First-principles data

alpha-Sn, Re at a substitutional site, 1 out of 32 by hybrid DFT (HSE06) -> substitutional energy 4.13 eV